DFT results

crystal & symmetry & case & theory & remark & result \\
\hline
double perovskite NaLa2TaO6 & - & -2.4% biaxial strain in (010), no Poisson relaxation & hybrid DFT (HSE06) & - & calculated smallest direct gap 5.855 eV; elastic strain energy 12.64 meV/atom; mean in-plane normal stress in the tension-positive convention -6.504 GPa \\
Ca6CuAu2Bi3 & Immm & - & PBEsol+D3(BJ) & - & E_form -0.8 eV/atom \\
Mg5S3SeTe & R3m & - & AM05+U & - & calculated bandgap energy 1.4 eV \\
TaPt2S2Se4 & P3m1 & - & vdW-DF3-opt1 & - & E_form -0.6 eV/atom \\
SrPbBr4 & P4/mmm & - & MS1 & - & calculated bandgap energy 3.0 eV \\
Si7C & Amm2 & +1.12% shear deformation between [100] and [001] & hybrid DFT (HSE06) & - & elastic strain energy 0.602 meV/atom; tangential stress 0.989 GPa \\
Na2YScS4 & P-3m1 & - & PET-OMat-S (machine-learned potential) & - & bulk modulus B 48 GPa \\
BaRuAsO6 & P312 & - & hybrid DFT (HSE06) & not the ground state & E_form -1.6 eV/atom \\
Sb2ZrO5 & Cmc21 & - & r2SCAN+D3(BJ) & - & orientationally averaged electronic relative permittivity εr,∞ 4.788; static refractive index n(0) averaged over directions 2.188 \\
MnPd7 & Fm-3m & - & MACE-MPA-0 (machine-learned potential) & not the ground state; without LO-TO splitting & maximum zone-center phonon frequency (no LO-TO splitting) 210 1/cm \\
BaSr5Si2O10 & Fmm2 & - & hybrid DFT (HSE06) & doubtful: it includes the strain energy of another functional's geometry & energy relative to the composition-weighted average of Ba3SiO5 and Sr3SiO5 in their I4/mcm forms 20.62 meV/atom \\
Na2Ag2TiSe4 & C222 & - & DFT (r2SCAN) & - & hole conductivity effective mass (directional harmonic mean) 0.666 m_e \\